r2SCAN run on tetragonal Ti4In2C [I4_1/amd] finished: G-modulus = 75 GPa, E = 188 GPa
r2SCAN+rVV10 run on orthorhombic Sr3CdO4 [Cmmm] finished: G-modulus = 52 GPa, E = 134 GPa